First-principles data

compound, system, theory, remark, ETS − E(separately adsorbed products) [eV]
N₂H₄* decomposition to 2 NH₂* on the (111) surface of iridium already carrying 1.9 cyclopentadienyl (Cp) groups per square nanometer, supercell area of 1.61 nm², r2SCAN+rVV10//rev-vdW-DF2, the same calculation in rev-vdW-DF2 missed its lab check on clean surfaces' barriers; the layer rearranges into a lower form than its reference; the layer has a lower arrangement that the search missed, 1.46
HCOOH* → HCOO* + H* on Mo(110) already carrying 4.5 × 10¹⁴ N(CH₃)₂/cm², supercell area of 1.12 nm², r2SCAN+rVV10//rev-vdW-DF2, "the same calculation in rev-vdW-DF2 missed its lab check on clean surfaces' barriers; the layer rearranges into a higher form than its reference, and a lower one may exist; an adsorbed state may be short-lived; the barrier may be too high, as the path starts above the reactants' lowest state", 1.91
the reaction HCHO* → HCO* + H* on Ru(0001) precovered with 2.9 CH2CHCH2 per nm², 1.02 nm² cell, r2SCAN+rVV10//rev-vdW-DF2, the same calculation in rev-vdW-DF2 missed its lab check on clean surfaces' barriers; an adsorbed state may be short-lived, 0.56